yttrium nickel phosphide (Y₂NiP) [Amm2, orthorhombic] by r²SCAN -> lattice constant a 3.980 Å, lattice constant b 3.905 Å, lattice constant c 10.45 Å, density 5.469 g/cm³, mean distance to the nearest neighbour 2.679 Å, shortest distance between two atoms 2.480 Å
calcium aluminum silicide (Ca₃Al₂Si₂) [Immm, orthorhombic], (0 1 0) face, film 4.5 angstroms in thickness by r2SCAN+rVV10 -> surface energy 1.00 J/m²
SnGe8C [R3m], (11-20) surface, 5.9 Å film by r²SCAN -> mean distance to the nearest neighbour 2.303 Å, distance between the film's outermost nuclei 5.261 Å, shortest distance between two atoms 1.524 Å
Co, thin film exposing the (0001) face, ca. 15 Å thick, outermost cobalt exchanged for nickel by HSE -> net magnetic moment 1.83 μB per atom
Fe-Co-Pt-Ni compound Fe₃CoPtNi [P4mm, tetragonal], (1 1 0) face, film 5.6 angstroms in thickness by GGA-PBEsol -> mean distance to the nearest neighbour 2.426 Å, distance between the film's outermost nuclei 3.975 Å, shortest distance between two atoms 2.316 Å
In₅N₂PAs₂ [Imm2, orthorhombic], (1 0 0) face, film 7.8 angstroms in thickness by r²SCAN -> electron affinity 4.31 eV
Zn₄STe₃ [Cm, monoclinic], Al-for-Zn substitution (AlZn) (site 4 of 4), doped with 25% aluminum by HSE -> calculated widest gap near the Fermi level 1.188 eV, calculated gap between filled and empty levels 0.000 eV
AlB2-type YB₂ [P6/mmm, hexagonal] by PBEsol+SOC -> density of states within about 0.4 eV of the Fermi level 0.359 states/eV per atom